With DFT-r2SCAN, we obtain for TiW3CN3 (space group Pmm2) a D(E) averaged from about 0.2 eV below to about 0.2 eV above EF of 0.273 states/eV per atom.

Calculations on InGe (space group Fd-3m) with HISS+SOC yield a D(E) averaged from about 0.2 eV below to about 0.2 eV above EF of 0.420 states/eV per atom.

Calculations on Hf4PtZn (space group Cmmm) with r2SCAN+SOC yield a D(E) averaged from about 0.2 eV below to about 0.2 eV above EF of 0.625 states/eV per atom.

With r2SCAN+SOC, we obtain for In5N2PAs2 (space group R3m) (biaxially strained by +1.6% in the (0001) plane) a D(E) averaged from about 0.2 eV below to about 0.2 eV above EF of 0.074 states/eV per atom.

With vdW-DF-cx, we obtain for Ni3InSn2 (space group P6/mmm) (biaxially strained by +1.5% in the (0001) plane) a D(E) averaged from about 0.2 eV below to about 0.2 eV above EF of 0.400 states/eV per atom, a strain-induced change in total energy of 5.605 meV per atom and a mean in-plane stress (negative in compression) of 3.528 GPa.

Calculations on Ta2Fe2Ir3Rh (space group Fmmm) with HLE17 yield a D(E) averaged from about 0.2 eV below to about 0.2 eV above EF of 0.505 states/eV per atom, a spin polarization near EF of -67.08 % and a largest local spin magnetic moment μ_spin of 2.901 Bohr magnetons.

With DFT-PBEsol, we obtain for VNbWC3 (space group I4mm) (+1.5% strain along [100], no Poisson relaxation) a D(E) averaged from about 0.2 eV below to about 0.2 eV above EF of 0.485 states/eV per atom, a strain-induced change in total energy of 4.116 meV per atom and a uniaxial stress (+ tensile, − compressive) of 8.608 GPa.

With r2SCAN-L, we obtain for ZrZn3 (space group Pm-3m) a D(E) averaged from about 0.2 eV below to about 0.2 eV above EF of 0.653 states/eV per atom and a Fermi-surface average of vF of 4.349 10⁵ m/s.

Calculations on Zr4SiC2P (space group P-6m2) with MS-PBEl yield a D(E) averaged from about 0.2 eV below to about 0.2 eV above EF of 0.332 states/eV per atom.

With DFT-PBEsol, we obtain for Mg4CuAl (space group I422) a D(E) averaged from about 0.2 eV below to about 0.2 eV above EF of 0.394 states/eV per atom, a free-carrier plasma energy averaged over all directions of 6.478 eV, an intraband plasma energy for polarisation parallel to the basal plane of 6.575 eV, an ωp ∥ c of 6.277 eV, a ρ × λ (directional average) of 10.53 10⁻¹⁶ Ω m² and a ρλ figure of merit for basal-plane transport of 10.17 10⁻¹⁶ Ω m².

Calculations on NbMn4Mg (space group F-43m) with DFT-HSE06 yield a D(E) averaged from about 0.2 eV below to about 0.2 eV above EF of 0.321 states/eV per atom, a spin polarization near EF of 66.64 % and a largest local spin magnetic moment μ_spin of 4.089 Bohr magnetons.

Calculations on Nb6Cu3Ag (space group Amm2) with SG4 yield a D(E) averaged from about 0.2 eV below to about 0.2 eV above EF of 0.620 states/eV per atom.

With DFT-r2SCAN, we obtain for Ga2NAs (space group P3m1) (biaxially strained by +1% in the (0001) plane) a D(E) averaged from about 0.2 eV below to about 0.2 eV above EF of 0.107 states/eV per atom, a free-carrier plasma energy averaged over all directions of 2.231 eV, an intraband plasma energy for polarisation parallel to the basal plane of 2.460 eV, an ωp ∥ c of 1.681 eV, a ρ × λ (directional average) of 54.82 10⁻¹⁶ Ω m² and a ρλ figure of merit for basal-plane transport of 43.60 10⁻¹⁶ Ω m².

With mBEEF, we obtain for HfTa2Nb2 (space group C2/m) a D(E) averaged from about 0.2 eV below to about 0.2 eV above EF of 1.418 states/eV per atom.

With TM, we obtain for In2GaN2As (space group P3m1) a D(E) averaged from about 0.2 eV below to about 0.2 eV above EF of 0.194 states/eV per atom.

With r2SCAN+rVV10, we obtain for Sb4AlP4As (space group I-4m2) (on the lattice of In4AlP4As) (remark: doubtful) a D(E) averaged from about 0.2 eV below to about 0.2 eV above EF of 0.403 states/eV per atom.

With DFT-HSE06, we obtain for AgInSn (space group Ima2) a D(E) averaged from about 0.2 eV below to about 0.2 eV above EF of 0.363 states/eV per atom.

With r2SCAN-L, we obtain for NbRu4Zn2Ge (space group P4/mmm) a D(E) averaged from about 0.2 eV below to about 0.2 eV above EF of 0.789 states/eV per atom.

With DFT-PBEsol, we obtain for TaSi (space group Pnma) (+1% [001] uniaxial strain) a D(E) averaged from about 0.2 eV below to about 0.2 eV above EF of 0.521 states/eV per atom, a strain-induced change in total energy of 1.527 meV per atom and a uniaxial stress (+ tensile, − compressive) of 3.235 GPa.

Calculations on Ti3Ga (space group Pm-3n) with DFT (LDA) yield a D(E) averaged from about 0.2 eV below to about 0.2 eV above EF of 1.197 states/eV per atom.

With r2SCAN+rVV10, we obtain for Sc2MgSi2 (space group P4/mbm) (at the lattice parameters of Sc2AlSi2) (remark: doubtful) a D(E) averaged from about 0.2 eV below to about 0.2 eV above EF of 0.351 states/eV per atom.

Calculations on PdGe2 (space group Pnnm) with WC yield a D(E) averaged from about 0.2 eV below to about 0.2 eV above EF of 0.351 states/eV per atom.

Calculations on La2Co2PbSi (space group P4mm) (at the lattice parameters of La2Co2GeSi) with r2SCAN+rVV10 yield a D(E) averaged from about 0.2 eV below to about 0.2 eV above EF of 0.534 states/eV per atom, a spin polarization near EF of 11.27 % and a largest local spin magnetic moment μ_spin of 0.692 Bohr magnetons.

Calculations on ordered CaPd2Si0.5Ge0.5Sb (space group Amm2) (at the lattice parameters of Ca2Pd4SiGeAs2) with DFT-PBEsol yield a D(E) averaged from about 0.2 eV below to about 0.2 eV above EF of 0.410 states/eV per atom.

Calculations on MgNbCu4 (space group F-43m) with DFT-HSE06 yield a D(E) averaged from about 0.2 eV below to about 0.2 eV above EF of 0.548 states/eV per atom.

With DFT-PBEsol, we obtain for Ag3AuCu2Sn2 (space group Amm2) a D(E) averaged from about 0.2 eV below to about 0.2 eV above EF of 0.265 states/eV per atom, a polycrystalline shear modulus in the Voigt-Reuss-Hill approximation of 28.90 GPa, a polycrystalline Young's modulus (Hill) of 79.64 GPa, a Poisson's ratio from the Hill-averaged bulk and shear moduli of 0.378, a vL (polycrystal) of 3.683 km/s and an isotropic aggregate VS of 1.632 km/s.

With DFT-PBEsol, we obtain for CaMgGa2Al (space group I-4m2) a D(E) averaged from about 0.2 eV below to about 0.2 eV above EF of 0.247 states/eV per atom, a polycrystalline shear modulus in the Voigt-Reuss-Hill approximation of 42.88 GPa, a polycrystalline Young's modulus (Hill) of 102.8 GPa, a stiffness matrix element C11 of 104.1 GPa, a stiffness matrix element C12 of 35.31 GPa and a stiffness matrix element C13 of 24.99 GPa.

With DFT-PBEsol, we obtain for Sc2ZrPd3 (space group P4/mmm) a D(E) averaged from about 0.2 eV below to about 0.2 eV above EF of 0.843 states/eV per atom, a stiffness matrix element C11 of 123.9 GPa, a stiffness matrix element C12 of 136.0 GPa, a stiffness matrix element C13 of 128.3 GPa, a stiffness matrix element C33 of 167.5 GPa and a stiffness matrix element C44 of 46.47 GPa.

With optB86b-vdW, we obtain for ordered Pd2In0.5Ga0.5Al2 (space group C2/m) (-3% strain along [001], no Poisson relaxation) a D(E) averaged from about 0.2 eV below to about 0.2 eV above EF of 0.253 states/eV per atom.

Calculations on Sc3ZrSn2 (space group P-4m2) with DFT-PBEsol yield a D(E) averaged from about 0.2 eV below to about 0.2 eV above EF of 0.785 states/eV per atom.

Calculations on Ir2PtNi (space group I-4m2) with DFT-PBEsol yield a D(E) averaged from about 0.2 eV below to about 0.2 eV above EF of 1.148 states/eV per atom, a Fermi-surface average of vF of 3.458 10⁵ m/s, a polycrystalline shear modulus in the Voigt-Reuss-Hill approximation of 155.5 GPa, a polycrystalline Young's modulus (Hill) of 402.5 GPa, a stiffness matrix element C11 of 473.1 GPa and a stiffness matrix element C12 of 264.0 GPa.

Calculations on CdPtSn2O6 (space group Cmmm) (+0.75% [001] uniaxial strain) with BLYP yield a D(E) averaged from about 0.2 eV below to about 0.2 eV above EF of 0.104 states/eV per atom, a strain-induced change in total energy of 0.412 meV per atom and a uniaxial stress (+ tensile, − compressive) of 1.242 GPa.